DFT (LDA) run on Ta2WCo9 (R3m) finished: density of states within about 0.4 eV of the Fermi level = 0.964 states/eV per atom
HSE12s run on RhAgPtNiAl4 (Pmmm) finished: volume = 13.8 Å³/atom